Simulation summary

rigid-ion Morse (force field) run on Ba2SrTi3O9 (space group Amm2, #38) (remark: doubtful) finished: shear modulus (Hill average) = 89.35 GPa, Young's modulus (Hill average) = 227.0 GPa, Poisson's ratio (Hill average) = 0.270, longitudinal speed of sound in a polycrystal = 7.041 km/s, transverse speed of sound in a polycrystal = 3.952 km/s, elastic Debye temperature = 563.1 K
r²SCAN run on Fe4Pt6CoNi (space group P4/mmm, #123), at 6 GPa finished: volume = 13.3 Å³/atom
r²SCAN run on Fe3CoPd2 (space group C2/m, #12) (remark: without LO-TO splitting) finished: highest zone-center phonon frequency = 257 cm-1
optB88-vdW run on Sb3Ga3N5As (space group P3m1), +1% biaxial strain in the (0001) plane finished: calculated band gap = 0.00 eV
PBEsol run on Pb2ZrO4 (space group I4/mmm, #139) (remark: without LO-TO splitting) finished: highest zone-center phonon frequency = 545 cm-1
LDA run on HfZr2Cu (space group P4/mmm, #123) finished: formation energy = -0.08 eV/atom
HSE06 run on Cd3Zn2S3Te2 (space group I-4m2, #119) finished: calculated smallest direct gap = 1.560 eV
SevenNet-l3i5 (machine-learned potential) run on PbNb2S6 (space group P-31m, #162) finished: volume = 24.4 Å³/atom
PET-OMat-S (machine-learned potential) run on MgGeP2 (space group P-4m2, #115) finished: energy relative to the I-42d order = 57.77 meV/atom
PBEsol run on Zr2PdNiSi4 (space group Pm) finished: density of states within about 0.2 eV of the Fermi level = 0.543 states/eV per atom
WC run on TiMnRh2 (space group P4/mmm) (remark: not the ground state; doubtful: it includes the strain energy of another functional's geometry) finished: formation energy = -0.50 eV/atom
mTASK run on tetragonal CaTiO3, -1.5% uniaxial strain along [001] (remark: doubtful) finished: mean electron effective mass = 0.80 m_e